DFT results

monoclinic GaAu6AgSr2 in C2/m | r2SCAN | imaginary part of the interband dielectric function at 0.5 eV: 75 | imaginary part of the interband dielectric function at 0.75 eV: 37 | imaginary part of the interband dielectric function at 1 eV: 26 | imaginary part of the interband dielectric function at 1.25 eV: 25 | imaginary part of the interband dielectric function at 1.5 eV: 20 | imaginary part of the interband dielectric function at 2 eV: 16
LaNi2Si in Cmcm | r2SCAN | hyperbolic bandwidth: 0.00 eV | interband ε_2 averaged over 800–2500 nm: 32
cubic InCu6NaO8 in Pm-3 | HSE06 | calculated direct band gap: 2.78 eV
Sr2ZnMnO2S2 in P3m1 | r2SCAN | electron density-of-states effective mass: 0.35 m_0 | effective density of states at the conduction band edge at 300 K: 5.1e+18 cm⁻³ | separation between the lowest conduction band and the next one of the same spin: 0.26 eV | effective hole mass: 7.4 m_0 | hole DOS effective mass: 6.5 m_0 | effective density of states for holes at T = 300 K: 4.1e+20 cm⁻³
BaCu2P2 in I4/mmm | r2SCAN | number of electrons in occupied 5p states per Ba atom: 6.0 | DOS-weighted average of E − E_F over occupied Ba 5p states: -13.54 eV | number of electrons in occupied 3d states per Cu atom: 9.8 | DOS-weighted average of E − E_F over occupied Cu 3d states: -3.42 eV | number of electrons in occupied 3p states per P atom: 4.2 | DOS-weighted average of E − E_F over occupied P 3p states: -4.00 eV
monoclinic Ba6AsTe2I3 in C2/m | HSE06 | calculated energy gap including spin-orbit interaction: 0.00 eV
tetragonal SnRhSbO6 in P42nm | r2SCAN | bulk elastic modulus: 223 GPa
orthorhombic CuCo3Ti4 in Pmmm | r2SCAN | interband ε_2 averaged over 800–2500 nm: 25
tetragonal PtNiSrGe2 in I-4m2 | r2SCAN | number of electrons in occupied 3d states per Ni atom: 8.9 | DOS-weighted average of E − E_F over occupied Ni 3d states: -1.83 eV | number of electrons in occupied 5d states per Pt atom: 9.1 | DOS-weighted average of E − E_F over occupied Pt 5d states: -3.99 eV | number of electrons in occupied 4s states per Ge atom: 1.6 | DOS-weighted average of E − E_F over occupied Ge 4s states: -9.04 eV
orthorhombic AgMgBa in Pnma | r2SCAN | Ba 5d partial density of states at the Fermi level per eV per Ba atom: 1.17 | Ag 4d partial density of states at the Fermi level per eV per Ag atom: 0.033
tetragonal WAl2O6 in P42/mnm | r2SCAN | ΔH_f: -2.85 eV/atom
NaHg3F8 in Pm-3m | r2SCAN | magnetization M: 0.08 μB/atom
orthorhombic Pu2ZnCuO8 in Cmmm | r2SCAN | local magnetic moment on Cu: -0.67 Bohr magnetons | local magnetic moment on Pu: 1.90 Bohr magnetons
Sr3UN4 in P2/c | r2SCAN | electron density-of-states effective mass: 6.8 m_0 | effective density of states at the conduction band edge at 300 K: 4.5e+20 cm⁻³ | gap to the next-higher conduction band: 0.11 eV | effective hole mass: 1.9 m_0 | hole DOS effective mass: 4.4 m_0 | effective density of states for holes at T = 300 K: 2.3e+20 cm⁻³
orthorhombic Al7Zn5Ca in Imm2 | r2SCAN | first-neighbor distance r(Zn–Zn): 2.57 Å | first-neighbor distance r(Al–Al): 2.64 Å | closest Zn–Al contact distance: 2.64 Å | closest Ca–Al contact distance: 3.21 Å
monoclinic CrRbSbCl6 in C2 | HSE06 | calculated direct band gap: 3.40 eV | calculated energy gap including spin-orbit interaction: 3.37 eV